crystal & symmetry & case & theory & remark & defect concentration for a 10% reduction in lattice thermal conductivity at 300 K [cm⁻³] \\
\hline
ZnInGaO$_4$ (indium gallium zinc oxide) & R3m, no. 160 & N$_{\mathrm{O}}$, ordered model, neutral defect with 1 unpaired electron, O site with 3 Ga and 1 Zn nearest neighbors, isotropic average & HSE06 (partly with r²SCAN force constants) + T-matrix and Boltzmann transport & the same calculation in r2SCAN missed its lab check; leaves out scattering by the defect's spin or reorientation; the real, disordered material conducts heat much less well & 8e+20 \\